DFT results

compound  space group  case  measured  theory  remark  average electron effective mass [m_e]
monoclinic Cd₂HgF₆  C2/c, No. 15  -  -  DFT-PBEsol  -  0.35
orthorhombic LaHfNO₂  I2₁2₁2₁, No. 24  -  -  DFT-r2SCAN  -  0.66
monoclinic Zn₂Cd₂SeTe₃  C2, No. 5  -  -  optB86b-vdW  -  0.07
monoclinic TiSi₃O₈  C2/m, No. 12  -  -  revTPSS  doubtful  2.41
tetragonal LaOBiS₂  P4/nmm, No. 129  uniaxially strained by +0.75% along [110]  -  r2SCAN+rVV10  -  0.24
rhombohedral Zr₃Ge₃N₈  R3, No. 146  under biaxial strain of +2% in the (0001) plane  -  GLLB-SC  -  0.70
MgHfO3  P4mm  -  -  optB88-vdW  -  0.40
KGaSTe  R3m  -  -  revPBE+D3(BJ)  -  0.14
monoclinic Ge₄S₂TeSe  Pm, No. 6  -  -  DFT (LDA)  doubtful  0.25
Hf₂Sn₂TeS₃Se₄  -  2D sheet, biaxial in-plane strain ε = +2%  -  DFT-PBE  -  0.72
rhombohedral CdSnF₆  R-3, No. 148  -  -  DFT-r2SCAN  -  0.54
moganite (SiO₂)  C2/c, No. 15  under uniaxial strain of +2% in the [001] direction, other dimensions fixed  SiO2 (amorphous): electron mass = 0.5 m_e (film, tunnelling effective mass, thermally grown thin oxide, Fowler-Nordheim tunnelling)  DFT-r2SCAN  -  0.50